We ran GGA-PBEsol on rhombohedral Zr3NbC4 (space group R-3m) (-1% biaxial strain in the (0001) plane) and found that its volume is 12.1 Å³/atom.
When hexagonal ZrN (space group P63/mmc) (started as P63/mmc) is calculated with SCAN, the calculated band gap is 0.00 eV. When ZrN (phase not stated) is measured, the band gap is 0 eV (metallic, no gap).
When TiSn2C3 (space group P3m1) is calculated with GGA-PBEsol, the energy of formation is 1.07 eV/atom.
When RbTe2O6 (space group Fd-3m) (on the lattice of CsTe2O6) is calculated with MACE-MPA-0 (machine-learned potential) (remark: without LO-TO splitting), the top optical phonon is 499 cm-1.